HfNb2Si2 [P4/mbm], (100) surface, 13.6 Å film by PBEsol → calculated band gap 0.00 eV
NbRhPt₃, (001) slab, t_film ≈ 8 Å, surface ∥ parent {110}_tet, Ti replacing the outermost Nb by PBEsol → calculated band gap 0.00 eV
Ba3Ti2O6 [I4/mmm] by SevenNet-l3i5 (machine-learned potential) → single-crystal elastic constant C44 41.41 GPa, polycrystalline Poisson's ratio ν (Hill average) 0.277, longitudinal wave speed c_L in a polycrystal 5.380 km/s, isotropic aggregate V_S 2.990 km/s, θ_D^el 390.8 K
SrBi2Al2O7 [R32], neutral Bi vacancy, 48-atom cell, from the pure elements by SOGGA (remark: doubtful: it includes the strain energy of another functional's geometry) → formation energy E_f 7.91 eV
MgPd₆Ga₈ [R3̄, #148] by HSE06 → density of states within about 0.4 eV of the Fermi energy 0.231 states/eV per atom
Sc₄RhAu₂Ag [R3̄m, #166] by r2SCAN → lattice constant a 4.740 Å, unit-cell edge length c 23.16 Å, crystallographic density D_x 8.669 g/cc, ⟨d_NN⟩ 2.833 Å, shortest interatomic distance 2.769 Å
InGa₃NAs₃ [Pm, #6] by r2SCAN+rVV10 → density of states within about 0.4 eV of the Fermi energy 0.043 states/eV per atom
Sb₂SeTe₂ [P1̄, #2] by rVV10 → Voigt–Reuss–Hill shear modulus 20.60 GPa, aggregate Young's modulus Y (VRH) 51.76 GPa, polycrystalline Poisson's ratio ν (Hill average) 0.256